Computed values

- MgCdZn2S4 (Cm), (010) surface, 3.9 Å film: DFT-PBEsol surface energy 0.40 J/m2
- Sn2GeSe6, nanosheet: HSE06+D3(BJ) theoretical band gap 1.02 eV
- fcc Au, (111) facet, 7.1 Å thick: MS2 surface energy 1.07 J/m2; vs experiment: Au (Fm-3m): mean surface energy 1.4 J/m² (solid-vapor)
- AgCuAs2S2 (Pmn21): SevenNet-l3i5 (machine-learned potential) (remark: without LO-TO splitting) top optical phonon 353 cm-1
- fcc Pt, (111) facet, 20.5 Å thick: MEAM (force field) surface energy 1.71 J/m2; vs experiment: Pt (Fm-3m): mean surface energy 2.28 J/m² (solid at melting point)
- zincblende InSb (F-43m), (110) facet, 9.2 Å thick: optB88-vdW electron affinity 3.84 eV; vs experiment: electron affinity 4.59 eV (single crystal, (110) face, photoelectric threshold minus gap)
- Fe2SbAsS2 (P-1), (010) facet, 16.1 Å thick: DFT-PBEsol (remark: doubtful) mean distance to the nearest neighbour 2.239 Å, distance between the film's outermost nuclei 14.65 Å, shortest distance between two atoms 2.120 Å
- barium lanthanum tantalum oxide (Ba2LaTaO6) (R-3), neutral Ba vacancy, 40-site supercell: DFT-r2SCAN net spin moment of the cell 2 μB, largest spin moment on one atom 0.238 μB
- Sb2Te3 (R-3m), nanosheet, thickness 1 layer: r²SCAN+rVV10 ionization energy 5.05 eV
- gallium arsenide (GaAs), (110) slab, thickness ≈ 10 Å, Sb substituted for the outermost As: HSE06@PBE ionization energy 4.80 eV
- rutile VO2 (P42/mnm): DFT-PBE (remark: doubtful: it includes the strain energy of another functional's geometry) energy of formation -2.39 eV/atom; vs experiment: formation enthalpy -713 kJ/mol, or -2.46 eV/atom (tetragonal)
- barium strontium titanium oxide (BaSrTi2O6) (Cm), neutral Ti vacancy (site 1 of 2), 30-atom host supercell, chemical potentials taken from the elemental phases: DFT (LDA) defect formation energy 15.66 eV